We ran r²SCAN+rVV10 on rev-vdW-DF2 geometries on an ordered monolayer of the carboxylic acid C9H18O2 (R-COOH → RCOO* + ½ H2, R = octyl) on Al(111) (clean surface) (4.84 molecules/nm², 1 per cell) (remark: this kind of calculation missed its lab check; such changes were mostly too negative; a thicker slab binds a little more weakly) and found that its coating-induced work function change is -2.07 eV.
We ran DFT (r2SCAN) on the (1 0 0) facet of tetragonal IrO2 (space group P42/mnm) (rutile phase, relaxed 1×1 slab, thickness 18.0 Å, interlayer spacing at the cut 0.53 Å, O termination on both faces, O at a depth of 1.71 Å from the outermost atom) (remark: r2SCAN probably overstates the clean faces' magnetism) and found that its outward displacement from the ideal bulk position is 0.08 Å, its lateral displacement relative to the bulk-terminated position is 0.08 Å, its net Bader charge is -0.94 e, its minimum O-Ir distance is 1.955 Å and its atomic moment μat is 0.05 μB.
We ran r²SCAN+rVV10 on a C atom (in C5H5; bonded to H and 2 C, and to Ge of the surface) of the adsorbed product of the step MgCp2 → Mg(C5H5)* + C5H5* on pristine p(2×2)-reconstructed Ge(100) with buckled dimers (coverage 0.78 × 10¹⁴ cm⁻²) (remark: the product may have lower forms) and found that its C-H bond distance is 1.09 Å, its lower end of the C–C bond-length range is 1.43 Å, its C-C bond length (max) is 1.46 Å, its d(C–Ge_surf) is 2.23 Å and its height relative to the topmost heavy atom of the surface before adsorption is 1.4 Å.
We ran DD-r²SCAN on a pair made of substitutional Si on the B site and substitutional O on the N site in c-BN (ground-state structure at each charge state q) (remark: not checked against measurements) and found that its minimum principal component of the elastic dipole tensor for q = 0 (positive = expansive) is 4.1 eV, its intermediate eigenvalue of the elastic dipole tensor in charge state 0 (positive for lattice expansion) is 21.8 eV and its largest eigenvalue of the defect force-dipole tensor at charge 0 (positive when the defect expands the lattice) is 43.1 eV.
When HNMe2 adsorbed on fluorinated α-Al2O3(1-102), with 8.2 terminal F and 8.2 bridging F per nm² (molecularly adsorbed at 0.82 per nm²) is calculated with RPBE-D3//r²SCAN+rVV10 (remark: not checked against measurements; the surface is metastable, as it has a lower form; a bond of the surface opens), the ΔE_ads (negative means binding) is -2.01 eV.
When an O atom (bonded to 3 In and 1 Zn; 2.86 Å from the defect) at an O vacancy (charge 0; the missing O was bonded to 1 In, 1 Ga and 1 Zn; nearest metals Ga at 1.7 Å, Zn at 1.9 Å, In at 2.4 Å, Zn at 3.0 Å and Zn at 3.5 Å) in non-crystalline In–Ga–Zn oxide with [In]:[Ga]:[Zn] = 4:2:3 is calculated with HSE06 on r²SCAN geometries (remark: such values missed their lab check; a learned potential made the glass), the NQCC C_Q for ¹⁷O is -2.22 MHz.
We ran r²SCAN ΔSCF on r²SCAN+rVV10 geometries on a surface Mg atom (bonded to 5 O, and to C of the adsorbate; level with the adsorbate-free surface's top heavy atom) beside intact adsorbed hexafluoroacetylacetone (enol) on clean MgO(100) surface (coverage 0.71 × 10¹⁴ cm⁻²) (remark: its lab check passed, but had no case like this; its calibration, in a metal, may not carry over; at best metastable, as a reacted form is lower; a bond of the surface opens) and found that its binding energy Eb of the magnesium 2p3/2 level with respect to the vacuum level of the surface without adsorbates (calibrated to one measured line) is 53.68 eV.
When the transition state of the gas-phase protolysis PtH(MeCp)(CH3)2 + H2 → PtH2(MeCp)(CH3) + CH4 (on the singlet surface) is calculated with ωB97X-D3(BJ), the length of the breaking Pt–C bond is 2.24 Å, the MBO(Pt–C) for the breaking bond is 0.60, the length of the breaking H–H bond is 1.03 Å, the breaking H···H Mayer bond order is 0.38, the interatomic distance R(Pt-H) of the incipient bond is 1.69 Å and the BO_Mayer(Pt–H) of the forming bond is 0.49.
We ran PBEsol on HSE06 geometries on an oxygen divacancy in hexagonal La2O3 (space group P-3m1) (charge +1, spin 1/2, on the O site with 6 La at a mean 2.73 Å and the O site with 4 La at a mean 2.39 Å, about Cs symmetry, nucleus: La with 6 O at 2.33 to 2.74 Å, 6.94 Å from the atom with the most spin) (remark: hardly checked against measurements for such a metal; the orbital term is left out, and may be large; the isotropic part lacks core polarization) and found that its ¹³⁹La Fermi contact hyperfine coupling is 40.4 MHz and its b(¹³⁹La) (A∥ = a_iso + 2b) is 11.3 MHz.
We ran a mean-field microkinetic model on RPBE//rev-vdW-DF2 (worse than guessing on published processes) on thermal (plasma-free) ALD of Mo on Mo(111), MoO2Br2 + O2 chemistry (doses: 10 Pa for 2 s then 100 Pa for 10 s, with 5 s purges) (remark: this model missed its lab check; a real surface may go on oxidising; saturation is unsure, as dense layers rebuild the surface; etching; that may be false, as this functional puts deposition too far uphill; etching may be this functional's error) and found that its net growth per cycle of molybdenum at a deposition temperature of 400 °C is -4.5 atoms/nm².
When gaseous NbF4(NCO) (name: tetrafluoro(isocyanato)niobium) is calculated with binary-encounter-Bethe (BEB) theory on G0W0 levels//ωB97X-D3(BJ) (remark: not checked against measurements), the total electron impact ionisation cross-section at 200 eV is 11.5 Å², the total electron impact ionisation cross-section at 500 eV is 7.54 Å² and the total electron impact ionisation cross-section at 1000 eV is 4.77 Å².
When wurtzite AlN with Mg on 16.7% of the cation sites and Ti on 16.7% of the cation sites ((0001) film at 0% biaxial strain, one quasi-random Al32Mg8Ti8N48 cell, lowest unconstrained path found for polarization reversal in 48 formula units) is calculated with DFT (r2SCAN) (remark: not checked against measurements), the switching barrier Eb is 66.7 meV per formula unit.
We ran DFT (r2SCAN) on interstitial H near the interface of Al2O3 on In-terminated InAs(001) (0.1 Å into the amorphous Al2O3 from interface 2, the lower cation-terminated (001) face of InAs against Al2O3, bonded to 1 O at charge +1, bonded to 1 O at charge -1, Fermi level at the VBM of InAs, against H2 molecules) (remark: one site in one model; includes a wider rearrangement of the stack; the H stays a proton, with its electrons on the stack's own atoms; a charge may be bound only by the small cell; not checked against measurements) and found that its formation energy for a defect charge of 0 is -0.76 eV.
We ran DFT (r2SCAN) on Mo diffusion via vacancies in cubic OsAl (space group Pm-3m) (from substitutional Mo on the Os sublattice plus an Os vacancy, the most stable pair having Mo on an Al site) (remark: not checked against measurements; an upper bound; activation energies built on it missed their lab check) and found that its 3D migration barrier is 3.27 eV and its energy of the highest solute–vacancy exchange transition state above the lowest-energy solute–vacancy pair is 2.13 eV.
We ran LAK on r²SCAN geometries on InGaZnO4 (R3m) with Sb on 25% of the Ga sites (3.1×10²¹ cm⁻³) (crystal with Ga and Zn in separate layers, periodic array of neutral dopants, at the undoped r2SCAN lattice, site symmetry m, no spin-orbit coupling) (remark: not checked against measurements) and found that its M_rms·V_cell for dopant scattering of electrons (q = 1.12 Å⁻¹, states 2.69 eV from Ec) is 68 eV Å³.
When initially bare ZrN(100), after replacing 7.2 N per nm² by O (0.84 nm² cell) is calculated with r²SCAN+rVV10, the nbb,broken per simulation cell is 0.
We ran DFT (r2SCAN) on an additional indium atom in the amorphous MoN matrix (seeded in the largest open-volume sites and relaxed, site-averaged) (remark: a learned potential made the glass) and found that its q_Bader(In) at the lowest-barrier saddle point is 0.79 e, its volume assigned to indium by Bader partitioning at the transition state of the lowest-activation-energy hop is 17.4 Å3, its magnetic moment of In at the easiest hop's saddle is 0 μB and its In nearest-neighbor distance in the transition state of the easiest hop is 2.15 Å.
We ran r²SCAN on HSE06 geometries on a pair made of F in an interstitial position and substitutional P on the Si site in 4H-SiC (4H polytype, charge +1, spin 1/2, on the quasi-cubic site of Si, about C1 symmetry, nucleus: Si with 4 C at 1.86 to 1.90 Å, 1.9 Å from the atom with the most spin) (remark: this charge is never the stable one) and found that its integrated spin magnetization in the atom's Voronoi volume is -0.003 electrons.
When the reaction Rh(C2H4)2Cp(g) + 5 HCOOH(g) → Rh(s) + 2 C2H4(g) + 10 CO(g) + 15/2 H2(g) is calculated with optB88-vdW//rev-vdW-DF2 (remark: this method missed its lab check, putting depositions too far uphill), the electronic energy of reaction is 11.06 eV, the ΔrG at 200 °C, pi = 1 bar for every gas is -0.10 eV, the ΔrG at 300 °C, pi = 1 bar for every gas is -1.99 eV and the ΔrG at 400 °C, pi = 1 bar for every gas is -3.89 eV.
When the reaction La-O + NH3 → La-NH2 + H-O of one molecule with one La-O bond in amorphous La2Hf2O7 (at one 2.41 Å bond picked for a low transition state and for a low product, with the attacked La bonded to 6 O, and the leaving O to 1 Hf and 2 La at angles of 86° and 117° to the bond, with the molecule beside it, before it reacts) is calculated with r²SCAN+rVV10 (remark: a learned potential made the glass; other bonds change too), the d(La–O) between the attacked and leaving atoms is 2.60 Å, the La(attacked)–N(molecule) distance is 2.86 Å, the separation between the incoming molecule's N and the transferred H is 1.03 Å and the separation between the departing oxygen and the hydrogen being transferred is 1.88 Å.
When the gas-phase ligand exchange MgCp2 + AlCl3 → MgCpCl + AlCpCl2 is calculated with collision-limit rate theory on ωB97M-V//ωB97X-D3(BJ) (remark: not checked against measurements; no saddle was found, and the real rate may be far lower; the pair may be trapped as a complex), the upper bound on log10(reaction probability per collision) at 100 °C (high-pressure limit) is -0.1, the upper bound on log10(reaction probability per collision) at 200 °C (high-pressure limit) is -0.1, the upper bound on log10(reaction probability per collision) at 300 °C (high-pressure limit) is -0.1 and the upper bound on log10(reaction probability per collision) at 400 °C (high-pressure limit) is -0.1.
When PH3/Cu(110), clean surface (molecularly adsorbed at 0.93 per nm²) is calculated with r²SCAN+rVV10 (remark: this method missed its lab check), the ΔE_ads (negative means binding) is -1.12 eV.
When Sn on Rh's site in RhSi (space group Pnma) is calculated with DFT (r2SCAN), the QTAIM atomic charge q(Sn) is 0.54 e, the local magnetic moment on Sn is 0 μB, the defect relaxation volume is 11.4 Å3, the minimum Sn-Si distance is 2.61 Å and the minimum Sn-Rh distance is 2.75 Å.
When Zn on Ga's site near the interface of Al2O3 on cation-terminated In0.5Ga0.5As(001) (3.4 Å into the In0.5Ga0.5As from interface 1, the upper cation-terminated (001) face of In0.5Ga0.5As against Al2O3) is calculated with DFT (r2SCAN) (remark: one site in one model; shallow levels aren't counted), the sole stable charge state within the In0.5Ga0.5As band gap is -1 e.